| Crystal | Symmetry | Case | Method | Remark | Result | lab value |
|---|---|---|---|---|---|---|
| BiNa2SbO4 | C2 | - | PBEsol | doubtful | average electronic part of the relative permittivity 5.143; orientationally averaged refractive index in the long-wavelength limit 2.268 | - |
| CuK2C2O6 | Fdd2 | at 3 GPa | r2SCAN+D3(BJ) | - | total magnetic moment per atom 0.1 μ_B/atom | - |
| AgBa2B2O6 | C2/m | - | MVS | - | density of states within about 0.4 eV of the Fermi energy 0.116 states/eV per atom | - |
| LaNi2S4 | I41/a | spins alternating (001) planes | PBEsol | doubtful: the cells may differ in a second way, such as a distortion that only some of them made, so their differences needn't come from the stated change | total energy relative to the FM-initialised calculation 7.35 meV per Ni atom | - |
| NaBa2O6I | Fm-3m | - | rSCAN | - | V/N 14 A^3/atom | - |
| WRu5Al4 | P4/mmm | at 5 GPa | MS-PBEl | - | V/N 13 A^3/atom | - |
| HgCdSn4Pb2Te8 | Fmmm | - | PBEsol | - | heat of formation -0.3 eV/atom | - |
| MgGeP2 | I-42d | at 6 GPa | r2SCAN | - | computed lowest direct bandgap 1.480 eV | MgGeP2 (sphalerite, F-43m) at ambient pressure: band gap = 2.0 eV |